Calculated properties

Sr3Ag2 (#148), neutral point defect V_Sr (14-fold site), 30-atom cell; DFT (r2SCAN); mean outward shift of the defect site's first shell of neighbours: -0.023 Å; largest shift of a host atom: 0.351 Å